Calculated properties

K4SrU3O12 (space group Im-3m, No. 229), (100) face, outermost layer half a plane of K4O2, subsurface O by r2SCAN → occupied surface-state energy referenced to the valence band top 0.24 eV, directionally averaged tensile surface stress 0.5 N/m
β-Ga2O3, pair made of a Mg dopant on a Ga site and the O vacancy by HSE06 → (+/−) defect level above the top of the valence band 3.01 eV, (+/−) defect level below the bottom of the conduction band 1.17 eV
Co4GaAl3 (space group Pmmm, No. 47), (011) face, outermost layer CoGa, subsurface CoAl by r2SCAN → vacuum work function 4.33 eV
α-La2WO6, (010) face, outermost layer O, subsurface 2 O, from the bulk band edges by r2SCAN → ionization potential 6.53 eV
In2TeSe4 (space group I4/m, No. 87), (100) face, outermost layer Se, subsurface Se and In2Te, from the bulk band edges by r²SCAN+rVV10 → ionization potential 6.31 eV
AgMg2AlTe4 (space group I-42m, No. 121), Si dopant on an Al site, in the growth regime where the defect forms most readily by r²SCAN+rVV10 with HSE06 band edges → formation energy ΔEf with the Fermi level at the center of the bandgap 0.89 eV
Ca2Pt2Ge (space group C2/c, No. 15), (001) face, outermost layer half a plane of Ge, subsurface Ca by r2SCAN → surface energy 1.06 J m-2
Al2O3 (space group Pbcn), Mg on Al's site by r²SCAN with HSE06 band edges (remark: further charges may be stable) → (0/−) defect level above the top of the valence band 1.70 eV, (0/−) defect level below the bottom of the conduction band 5.79 eV; vs experiment: Al2O3 (sapphire, R-3c): defect level above the valence band = 0.7 eV (single crystal, for Mg, 220 to 300 K, acceptor, thermal energy to free trapped hole, compensated crystals after UV excitation, thermal recombination kinetics)